We ran r2SCAN+U on monoclinic KCu₂H₃Se₂O₁₀ in C2/m, No. 12 and found that its ⟨q_Bader⟩(K) is 0.89 e, its ⟨q_Bader⟩(Cu) is 1.33 e, its ⟨q_Bader⟩(H) is 0.64 e, its ⟨q_Bader⟩(Se) is 2.98 e and its ⟨q_Bader⟩(O) is -1.14 e.
We ran DFT (r2SCAN) on L12 LaPd3 in Pm-3m and found that its ⟨q_Bader⟩(La) is 1.47 e and its ⟨q_Bader⟩(Pd) is -0.49 e.
When Rh2PdSn4 in C2/m is calculated with DFT (r2SCAN), the ⟨q_Bader⟩(Rh) is -0.77 e, the ⟨q_Bader⟩(Pd) is -0.60 e and the ⟨q_Bader⟩(Sn) is 0.53 e.
When rhombohedral Ag₂Zn₄Al in R3̄m, No. 166 is calculated with DFT (r2SCAN), the ⟨q_Bader⟩(Ag) is -0.15 e, the ⟨q_Bader⟩(Zn) is -0.03 e and the ⟨q_Bader⟩(Al) is 0.43 e.